DFT results

compound; space group; theory; result
Ta5Mn; P4/mmm, #123; r²SCAN; "mean atoms-in-molecules (AIM) charge on Ta 0.13 e; mean atoms-in-molecules (AIM) charge on Mn -0.67 e"
Mg4RhPtSn2; P-6m2; r²SCAN; (ρλ)_max (worst transport axis) 205 ×10⁻¹⁶ Ω m²
KAgCu2Te2; C2/m, #12; r²SCAN+rVV10; volume per atom 24 Å³ per atom
Li2CdZnF6; R3, #146; r²SCAN; "mean atoms-in-molecules (AIM) basin volume for Li 2.9 Å^3; mean atoms-in-molecules (AIM) basin volume for Cd 14.2 Å^3; mean atoms-in-molecules (AIM) basin volume for Zn 8.8 Å^3; mean atoms-in-molecules (AIM) basin volume for F 13.5 Å^3"
Mg3Au12In; P4/mmm; r²SCAN; "gold 5d density of states at the Fermi energy per eV per gold atom 0.085; indium 5s density of states at the Fermi energy per eV per indium atom 0.14; indium 5p density of states at the Fermi energy per eV per indium atom 0.44"
HfIrPdZn; F-43m, #216; r²SCAN; "hafnium 5d occupation number per atom 3.0; normalized first moment of the occupied Hf 5d projected density of states about EF -3.41 eV; iridium 5d occupation number per atom 8.2; normalized first moment of the occupied Ir 5d projected density of states about EF -2.97 eV; palladium 4d occupation number per atom 9.3; normalized first moment of the occupied Pd 4d projected density of states about EF -3.89 eV"
Ti5Rh6Cu; Immm; r²SCAN; "λ at the reflectance dip 570 nm; reflectance at the dip minimum 50 %"
Pd2GaBi; Pmmn; r²SCAN; Fermi-level density of states g(EF) in the presence of SOC 0.40 per eV per atom
KCo(SO4)2; P-1; r²SCAN+U; "DOS effective mass md* of the conduction band 21 m_e; conduction-band effective DOS at 300 K 2.4e+21 per cm³; energy distance to the next-lowest conduction band with the same spin orientation 0.17 eV; hole effective mass mh* 6.2 m_e; density of states effective mass of holes 9.3 m_e; valence band effective density of states Nv at 300 K 7.1e+20 per cm³"
NbRh6Ir2; C2/m; r²SCAN; "Im ε_inter at ħω = 0.5 eV 247; Im ε_inter at ħω = 0.75 eV 133; Im ε_inter at ħω = 1 eV 91; Im ε_inter at ħω = 1.25 eV 67; Im ε_inter at ħω = 1.5 eV 53; Im ε_inter at ħω = 2 eV 36"
C8H6BrN3O2; P-1, #2; r²SCAN + spin-orbit coupling; "SOC-induced valence-band spin splitting 0.00 meV; VB spin-splitting coefficient α 0.00 eV Å; CB spin splitting 0.00 meV; spin-splitting strength α in the conduction band 0.00 eV Å"
Pr5GeSi2; I4/mcm; r²SCAN; "shortest Si–Si bond length 2.54 Å; closest Pr–Si contact distance 3.11 Å; closest Pr–Ge contact distance 3.27 Å"